{"formula": "Li8N2Te", "sg": "#109", "case": "tellurium-site bismuth (Bi_Te), 1 in 4", "xc": "PBEsol", "substitution energy [eV]": 2.15}
{"formula": "RhAcH6", "sg": "#166", "case": "rhodium-site nickel (Ni_Rh), 1 in 4", "xc": "HSE06", "remark": "doubtful: it includes the strain energy of another functional's geometry", "substitution energy [eV]": 2.22}
{"formula": "CaO (calcium oxide)", "case": "calcium-site silver (Ag_Ca), 1 in 27", "xc": "MACE-MPA-0+D3(BJ) (machine-learned potential)", "substitution energy [eV]": 5.81}
{"formula": "Al10Nb3Ti3", "sg": "#65", "case": "niobium-site zirconium (Zr_Nb) (next to 12 Al), 1 in 6", "xc": "HSE06", "substitution energy [eV]": -0.45}
{"formula": "CdSiP2 (cadmium silicon phosphide)", "sg": "#122", "case": "silicon-site antimony (Sb_Si), 1 in 8", "xc": "r²SCAN-L", "substitution energy [eV]": 2.15}
{"formula": "SbTe5", "sg": "#10", "case": "antimony-site tin (Sn_Sb), 1 in 4", "xc": "optB88-vdW", "remark": "doubtful: it includes the strain energy of another functional's geometry", "substitution energy [eV]": -0.33}
{"formula": "Ga4Cr", "sg": "#166", "case": "chromium-site tungsten (W_Cr), 1 in 5", "xc": "PET-OMat-S (machine-learned potential)", "substitution energy [eV]": 0.61}
{"formula": "WHfSi", "sg": "#62", "case": "silicon-site nickel (Ni_Si), 1 in 8", "xc": "HSE06", "substitution energy [eV]": 1.53}
{"formula": "6H-silicon carbide", "case": "silicon-site iron (Fe_Si) (site 3 of 3), 1 in 24", "xc": "r2SCAN", "substitution energy [eV]": 3.83}
{"formula": "In7As3Sb4", "sg": "#12", "case": "indium-site tin (Sn_In) (next to 1 As and 5 Sb), 1 in 21", "xc": "r2SCAN", "substitution energy [eV]": 0.16}
{"formula": "Sn3O4 (tritin tetroxide)", "sg": "#14", "case": "tin-site thallium (Tl_Sn) (3-fold site), 1 in 12", "xc": "PET-OMat-S (machine-learned potential)", "remark": "doubtful: it includes the strain energy of another functional's geometry", "substitution energy [eV]": 1.81}
{"formula": "AuMgBa", "sg": "#187", "case": "barium-site lanthanum (La_Ba), 1 in 8", "xc": "r²SCAN+SOC", "remark": "doubtful", "substitution energy [eV]": 0.06}
{"formula": "Pt3VS8", "sg": "#164", "case": "platinum-site rhodium (Rh_Pt) (site 1 of 2), 1 in 9", "xc": "LDA", "remark": "doubtful: it includes the strain energy of another functional's geometry", "substitution energy [eV]": -0.48}
{"formula": "A15 Nb3Si", "sg": "Pm-3n", "case": "Ca substituting for Nb, 1 in 24", "xc": "HSE06", "substitution energy [eV]": 2.58}
{"formula": "Mo5Si3 (pentamolybdenum trisilicide)", "sg": "#15", "case": "silicon-site lithium (Li_Si) (next to 8 Mo and 2 Si), 1 in 12", "xc": "r²SCAN+rVV10", "substitution energy [eV]": 1.78}
{"formula": "Ga4ZnPt3Y2", "sg": "#21", "case": "platinum-site nickel (Ni_Pt) (4-fold site), 1 in 9", "xc": "PET-OMat-S (machine-learned potential)", "substitution energy [eV]": 1.02}
{"formula": "VNbSb4", "sg": "#8", "case": "niobium-site tungsten (W_Nb), 1 in 6", "xc": "TM", "remark": "doubtful: it includes the strain energy of another functional's geometry", "substitution energy [eV]": 1.46}
{"formula": "ScIrRh6", "sg": "Fm-3m", "case": "Zr substituting for Sc, 1 in 4", "xc": "HSE06", "substitution energy [eV]": 0.04}
{"formula": "Au2Zn2In", "sg": "I4/mmm", "case": "Sn substituting for In, 1 in 5", "xc": "PBEsol", "substitution energy [eV]": -0.03}
{"formula": "M-type gadolinium tantalate", "sg": "#15", "case": "tantalum-site tin (Sn_Ta), 1 in 4", "xc": "PBEsol", "substitution energy [eV]": 6.76}
{"formula": "Ba3NF3", "sg": "P21/m", "case": "As substituting for N, 1 in 4", "xc": "PBEsol", "substitution energy [eV]": -0.19}
{"formula": "alpha-copper(II) orthovanadate", "case": "substitutional B on the Cu site (5-fold site), substitution level 1/6", "xc": "r²SCAN+D3(BJ)-ATM", "substitution energy [eV]": -2.96}
{"formula": "Mn3Cs2Te4", "sg": "#72", "case": "tellurium-site arsenic (As_Te), 1 in 16", "xc": "r2SCAN", "remark": "not the ground state", "substitution energy [eV]": 1.40}
{"formula": "Zn4Cd2MgS7", "sg": "#8", "case": "sulfur-site arsenic (As_S) (site 6 of 7), 1 in 14", "xc": "LDA", "remark": "doubtful: it includes the strain energy of another functional's geometry", "substitution energy [eV]": 2.90}
{"formula": "NiAs-type titanium monoselenide", "case": "titanium-site yttrium (Y_Ti), 1 in 18", "xc": "PBEsol", "substitution energy [eV]": -0.29}
{"formula": "antifluorite magnesium silicide", "case": "magnesium-site palladium (Pd_Mg), 1 in 32", "xc": "HSE06", "remark": "doubtful: it includes the strain energy of another functional's geometry", "substitution energy [eV]": 0.44}
{"formula": "AuGaTe2", "sg": "P1", "case": "Si substituting for Ga (next to 1 Au and 4 Te), 1 in 8", "xc": "r²SCAN+D3(BJ)", "substitution energy [eV]": 1.30}
{"formula": "CuCaBN", "sg": "#129", "case": "calcium-site cadmium (Cd_Ca), 1 in 8", "xc": "SevenNet-0 (machine-learned potential)", "substitution energy [eV]": 3.36}
{"formula": "YbCo2", "sg": "Fd-3m", "case": "Al substituting for Co, 1 in 16", "xc": "r2SCAN", "remark": "doubtful: it includes the strain energy of another functional's geometry", "substitution energy [eV]": -0.42}
{"formula": "TaTi3C", "sg": "#12", "case": "carbon-site boron (B_C), 1 in 6", "xc": "r²SCAN+SOC", "remark": "doubtful: it includes the strain energy of another functional's geometry", "substitution energy [eV]": 1.37}
{"formula": "Pb6S5Se", "sg": "#47", "case": "sulfur-site arsenic (As_S) (site 3 of 3), 1 in 10", "xc": "N12", "remark": "doubtful: it includes the strain energy of another functional's geometry", "substitution energy [eV]": 1.68}
{"formula": "Ti3La4O12", "sg": "#148", "case": "titanium-site indium (In_Ti) (site 2 of 2), 1 in 6", "xc": "vdW-DF-cx", "remark": "doubtful: it includes the strain energy of another functional's geometry", "substitution energy [eV]": 7.73}